Computed values

| Compound | Symmetry | System | Functional | Remark | Result |
|---|---|---|---|---|---|
| trigonal SrAu2Ga2Sn(11-20) slab | P-3m1, no. 164 | 9.0 Å thick film | r2SCAN+SOC | - | density of states within about 0.2 eV of the Fermi level 0.392 states/eV per atom |
| monoclinic Sc2In3GaN6(100) slab | C2/m, no. 12 | 14.4 Å thick film | r²SCAN | - | work function 4.1 eV |
| Ba4BiI5 | Immm | - | HSE12s | - | calculated band gap 1.8 eV |
| monoclinic Mo2S3Te | P2/m, no. 10 | nanosheet, 1L | r2SCAN+D3(BJ) | - | cleavage energy 0.5 J/m² |
| orthorhombic InAl4PAs4 | Imm2, no. 44 | neutral H_i center, 50-atom cell, chemical potentials of the pure elements | optB88-vdW | doubtful: it includes the strain energy of another functional's geometry | formation energy 1.9 eV |
| hexagonal InGaSeTe | P63mc, no. 186 | - | DD-PBE0 | - | calculated widest gap near the Fermi level 1.239 eV; calculated gap between filled and empty levels 1.239 eV |
| orthorhombic KLiCu2Cl4 | I222, no. 23 | - | rev-vdW-DF2 | - | mean electron effective mass 0.61 electron masses |
| trigonal FeCo2Ni | P3m1, no. 156 | - | MEAM (force field) | - | elastic constant C44 67.99 GPa; Poisson's ratio (Hill average) 0.324 |
| CaScS2 | R-3m | neutral Sc vacancy, 28-atom cell | r2SCAN+D3(BJ)-ATM | - | density of states within about 0.4 eV of the Fermi level 0.341 states/eV per atom |
| tetragonal Hf3Ge2 | P4/mbm, no. 127 | Ni_Hf center (4-fold site), 1 out of 18 | HSE06 | - | substitution energy 1.7 eV |
| tetragonal LaRhGeO(101) slab | P4/nmm, no. 129 | 11.1 Å thick film | r²SCAN | - | mean distance to the nearest neighbour 2.334 Å; distance between the film's outermost nuclei 10.01 Å; shortest distance between two atoms 2.224 Å |
| W2Cu3Pt9Ni2 | Fmm2 | - | EAM (force field) | - | volume 14 Å³ per atom |
| monoclinic Ba2SrPbSe4 | P2/m, no. 10 | neutral V_Ba center (site 2 of 2), 32-atom cell, chemical potentials of the pure elements | r2SCAN+rVV10 | doubtful: it includes the strain energy of another functional's geometry | formation energy 7.4 eV |
| tetragonal Au5Cu3(110) slab | P4/mmm, no. 123 | 10.0 Å thick film | v2-sregTM | - | work function 4.9 eV |
| monoclinic La2NiPtO6 | C2/m, no. 12 | neutral Pt_La center, 30 atoms/cell | HSE06 | not the ground state | mean outward shift of the defect site's first shell of neighbours -0.076 Å; largest shift of a host atom 0.258 Å |
| Nb4AlC3 MAX phase | - | Co_Al center, dopant: Co, 25% | HSE06 | - | density of states within about 0.4 eV of the Fermi level 0.257 states/eV per atom; spin polarisation near the Fermi level -5.36 %; net spin moment of the cell 2.805 μB; largest spin moment on one atom 2.596 μB |